Calculated properties

HfZrO4 (Pc, monoclinic), W_Hf–V_Zr center, polar orthorhombic phase, Hf and Zr in alternate (001) planes, charge -3, spin 1/2, about C1 symmetry, nucleus: O with 1 W at 2.06 Å, 1 Hf at 2.07 Å and 1 Zr at 2.16 Å, 2.06 Å from the atom with the most spin by HSE06 -> smallest-magnitude principal value of the ¹⁷O hyperfine tensor 2.24 MHz, intermediate-magnitude principal value of the ¹⁷O hyperfine tensor 3.29 MHz, ¹⁷O principal hyperfine coupling constant (largest in magnitude) -13.1 MHz, core spin-polarisation contribution to A_iso(¹⁷O) 2.94 MHz